formula	space group	case	functional	remark	result
zinc-blende indium monoantimonide	F-43m	-1% uniaxial strain along [111]	r2SCAN+rVV10	-	strain energy 0.774 meV/atom; uniaxial stress (tension positive) -0.711 GPa
intermetallic Hf5Co4Ni	P4/mmm	+3% biaxial strain in the (001) plane, other dimensions held	PBEsol	doubtful	strain energy 36.17 meV/atom
intermetallic Al2Cu	I4/mmm	-2% uniaxial strain along [100]	PET-MAD-S 1.6 (machine-learned potential)	-	strain energy 2.366 meV/atom; uniaxial stress (tension positive) -2.772 GPa
In2Ga2Se3Te	P3m1	-3% biaxial strain in the (0001) plane	PET-OMat-S+D3(BJ) (machine-learned potential)	-	strain energy 13.03 meV/atom; mean in-plane normal stress in the tension-positive convention -2.555 GPa
ordered In0.5Ga0.5Sb	P3m1	-1% biaxial strain in the (0001) plane	WC	-	strain energy 1.937 meV/atom; mean in-plane normal stress in the tension-positive convention -1.013 GPa
CdI2-type nickel(IV) oxide	-	-0.5% biaxial strain in the (0001) plane	PBE+D3(BJ)	-	strain energy 0.727 meV/atom; mean in-plane normal stress in the tension-positive convention -1.974 GPa
Pd3CoSe2Te2	P3m1	+2.4% biaxial strain in the (0001) plane, other dimensions held	MACE-MPA-0 (machine-learned potential)	-	strain energy 13.82 meV/atom; mean in-plane normal stress in the tension-positive convention 4.447 GPa
intermetallic PdAuSn8	C222	+1.6% biaxial strain in the (010) plane	PBEsol	doubtful	strain energy 3.642 meV/atom